First-principles data

Task: estimate the r²SCAN result for the (100) face of Ti₅N₂ (space group #15).
Answer: WF 3.89 eV

Task: estimate the r²SCAN result for the (101̄0) face of NbRh₃ (space group #194).
Answer: WF 4.79 eV

Task: estimate the DFT-LDA result for the (0001) surface of Zr5Mo2Ge2C6 (space group P63/mmc).
Answer: WF 5.59 eV

Q: What does DFT-LDA give for the (01-15) surface of Zr2W3Re (space group R-3m)?
A: The WF is 4.33 eV.

Task: estimate the r²SCAN+rVV10 result for the (210) surface of CsCl-type MgRh (space group Pm-3m).
Answer: WF 4.00 eV

Q: What does r²SCAN give for the (10-12) surface of AlZr4N3 (space group P63/mmc)?
A: The WF is 3.05 eV.

Q: What does r²SCAN+rVV10 give for the (112̄0) face of Sr₃Ca₂As₃ (space group #193)?
A: The WF is 2.83 eV.

Task: estimate the r²SCAN result for the (001) face of V₄Ni₁₂Cu₃Zn (space group #11) (non-spin-polarized).
Answer: WF 4.93 eV

Task: estimate the r²SCAN result for the (101) face of ScAg₃ (space group #139).
Answer: WF 4.18 eV

Task: estimate the r²SCAN result for the (111) face of Rh₂MnPb (space group #225).
Answer: WF 3.95 eV

Task: estimate the r²SCAN result for the (210) face of TiW₃ (space group #225).
Answer: WF 4.17 eV

Task: estimate the r²SCAN+rVV10 result for the (111̄) face of Sr₂Pd₂In (space group #15).
Answer: WF 3.04 eV

Task: estimate the r²SCAN+rVV10 result for the (011̄1) face of GeTe₂ (space group #164).
Answer: WF 5.28 eV

Task: estimate the r²SCAN result for the (112) surface of TiNbCuZnGa4 (space group P4/mmm).
Answer: WF 4.56 eV

Task: estimate the r²SCAN result for the (114) surface of YNiP2 (space group I-4m2) (no spin).
Answer: WF 3.80 eV

Q: What does r²SCAN give for the (011) face of MnAl (space group #51)?
A: The WF is 4.48 eV.

Q: What does r²SCAN give for the (021) surface of Sc3Ni7B2 (space group Cmmm) (no spin)?
A: The WF is 3.85 eV.

Q: What does r²SCAN give for the (112̄3) face of AcB₂C (space group #166)?
A: The WF is 2.36 eV.

Q: What does r²SCAN give for the (102) face of Os₂Te₃Se (space group #4)?
A: The WF is 4.67 eV.

Q: What does GGA-PBEsol give for the (101) face of CuAu-type NbIr?
A: The WF is 4.37 eV.

Task: estimate the r²SCAN result for the (331) face of Y₂RuIr (space group #225).
Answer: WF 3.51 eV

Task: estimate the r²SCAN result for the (211) face of CaTbFeCoSi₄ (space group #11).
Answer: WF 3.97 eV

Q: What does r²SCAN give for the (101̄2) face of TiW₄C₅ (space group #194)?
A: The WF is 4.97 eV.

Task: estimate the r²SCAN result for the (110) face of FeCo₂Zn (space group #225).
Answer: WF 4.73 eV